First-principles data

We ran HSE06 ΔSCF on r2SCAN geometries on Au on Ti's site in rutile TiO2 [P42/mnm] (charge +1, atom: Au with 6 O at 1.98 to 2.00 Å, part of the defect) (remark: such values missed their lab check, which had only other elements; the frozen core may make Au's shifts too large) and found that its core-level Au 4f binding-energy shift (relative to Au on Ti's site at charge -3) is 6.63 eV.
When a complex of a substitutional gold impurity and a substitutional selenium impurity (Au_Si–Se_Si) in diamond cubic elemental silicon (charge -1, atom: Au with 3 Si at 2.34 Å and 1 Se at 2.73 Å, part of the defect) is calculated with r2SCAN ΔSCF (remark: such values missed their lab check, which had only other elements; the reference defect: the ground state's spin is unsure; one k-point can split like atoms by about 0.3 eV; the frozen core may make Au's shifts too large; less sure, as charge may have moved towards the hole), the core-level Au 4f binding-energy shift (relative to Au on Si's site at charge -1) is -0.93 eV and the final-state (screening) part of the Au 4f shift (relative to Au on Si's site at charge -1) is 0.15 eV.